First-principles data

With DFT-LDA, we obtain for a sheet of GeSb2S4 (remark: doubtful) an ionization energy of 5.3 eV.
Calculations on Ba2Sb in Pnma with PET-OMAD-S (machine-learned potential) (remark: without LO-TO splitting) yield a highest Γ-point phonon frequency of 112 cm-1.
Calculations on a sheet of BiSb3Se2Te4 (-0.8% uniaxial strain in its plane, at right angles to a shortest lattice vector) with PET-OMAD-S (machine-learned potential) yield an energy difference ΔE with respect to the unstrained lattice of 0.284 meV/atom and a σ2D (uniaxial, tensile positive) of -0.373 N/m.
Calculations on AlGaIn2Sb4 in Pmm2, orthorhombic with SevenNet-l3i5 (machine-learned potential) yield a ΔEf of -0.1 eV per atom.
Calculations on CrSSe in P3m1, trigonal ((0001) plane strained biaxially by -1.5%) with DFT-LDA yield a density of states N(E) averaged over approximately EF ± 0.2 eV of 0.595 states/eV per atom, a mean magnitude of the group velocity on the Fermi surface of 3.068 10⁵ m/s, a spin polarization near the Fermi level of 80.98 % and a maximum local spin moment of 2.234 μ_B.
Calculations on W2Mo2S7Se in P3m1 with GFN1-xTB (tight binding) yield a theoretical lowest direct bandgap of 1.273 eV.
With PET-OMat-S (machine-learned potential), we obtain for AgAl3Cu2 in P4/mmm, tetragonal an elastic stiffness constant C44 of 14.32 GPa, a Poisson's ratio (Voigt–Reuss–Hill average) of 0.387, a longitudinal sound speed in the polycrystalline material of 4.718 km s⁻¹, a transverse elastic wave velocity in the polycrystal of 2.024 km s⁻¹ and a Debye temperature from elastic wave velocities of 279.3 K.
With DFT (PBEsol), we obtain for Ag7Cd in Cmmm, orthorhombic ((010) plane strained biaxially by -1%) a mean atomic volume of 17 A^3/atom.